We ran B2GP-PLYP-D3(BJ)//ωB97X-D3(BJ) on the gas-phase dissociative electron attachment e⁻ + TeCl(NHtBu) → TeCl⁻ + NHtBu (remark: not checked against measurements) and found that its thermochemical threshold energy at 0 K is 0.02 eV. When the gas-phase dissociative ionization e⁻ + Hf(OMe)4(SMe2) → Hf(OMe)4 + Me2S⁺ + 2 e⁻ is calculated with r²SCAN-D4//ωB97X-D3(BJ) (remark: not checked against measurements), the thermochemical threshold energy at 0 K is 8.81 eV. When the gas-phase dissociative electron attachment e⁻ + Ge(MeCp)2 → Ge(MeCp)⁻ (rearranged) + MeCp is calculated with PBE0-D3(BJ)//ωB97X-D3(BJ) (remark: not checked against measurements), the thermochemical threshold energy at 0 K is 2.06 eV. We ran ωB97M-V//ωB97X-D3(BJ) on the gas-phase dissociative ionization e⁻ + PMe2(SiMe3) → PMe(SiMe3)⁺ (rearranged) + CH3 + 2 e⁻ (remark: not checked against measurements) and found that its thermochemical threshold energy at 0 K is 9.96 eV. We ran CCSD(T)//ωB97X-D3(BJ) on the gas-phase dissociative ionization e⁻ + PCl2(NHtBu) → PCl2⁺ + NHtBu + 2 e⁻ (remark: not checked against measurements) and found that its thermochemical threshold energy at 0 K is 11.92 eV. We ran B2GP-PLYP-D3(BJ)//ωB97X-D3(BJ) on the gas-phase ion-pair formation e⁻ + Fe(dmbd)(CO)3 → Fe(dmbd)(CO)2⁻ + CO⁺ + e⁻ (dmbd: 2,3-dimethylbutadiene) (remark: not checked against measurements; the double hybrid and the other functionals disagree; spin-contaminated) and found that its thermochemical threshold energy at 0 K is 15.67 eV. We ran B2GP-PLYP-D3(BJ)//ωB97X-D3(BJ) on the gas-phase dissociative ionization e⁻ + InCl2(iPr-amd) → InCl2 + iPr-amd⁺ (rearranged) + 2 e⁻ (iPr-amd: N,N'-diisopropylacetamidinato) (remark: not checked against measurements) and found that its thermochemical threshold energy at 0 K is 9.24 eV. When the gas-phase ion-pair formation e⁻ + NbCl5(C2H4) → NbCl5⁻ + C2H4⁺ + e⁻ is calculated with B2GP-PLYP-D3(BJ)//ωB97X-D3(BJ) (remark: not checked against measurements), the thermochemical threshold energy at 0 K is 7.51 eV. When the gas-phase dissociative ionization e⁻ + Si(NMe2)3(OMe) → Si(NMe2)2(OMe) + NMe2⁺ (rearranged) + 2 e⁻ is calculated with r²SCAN-D4//ωB97X-D3(BJ) (remark: not checked against measurements), the thermochemical threshold energy at 0 K is 9.87 eV. When the gas-phase dissociative electron attachment e⁻ + ScCl2(OiPr) → ScCl(OiPr) + Cl⁻ is calculated with CCSD(T)//ωB97X-D3(BJ) (remark: not checked against measurements), the thermochemical threshold energy at 0 K is 1.79 eV. We ran PBE0-D3(BJ)//ωB97X-D3(BJ) on the gas-phase ion-pair formation e⁻ + Mn(iPr-amd)2 → Mn(iPr-amd)⁺ + iPr-amd⁻ + e⁻ (iPr-amd: N,N'-diisopropylacetamidinato) (remark: not checked against measurements) and found that its thermochemical threshold energy at 0 K is 8.00 eV. When the gas-phase dissociative ionization e⁻ + FeCl(CO)3 → FeCl(CO)2⁺ + CO + 2 e⁻ is calculated with CCSD(T)//ωB97X-D3(BJ) (remark: not checked against measurements; a large triples correction; a ground state's spin is unsure), the thermochemical threshold energy at 0 K is 8.67 eV.